Calculated properties

At the r²SCAN+U level, SrZn2MnF8 (I-4) shows an E_VBM − E_VBM(opposite spin) of 1.21 eV and an E_CBM(opposite spin) − E_CBM of 0.30 eV.
At the r²SCAN+rVV10 level, RbSrDyCl6 (P-31c) shows an atomic volume of 33.6 Å³/atom.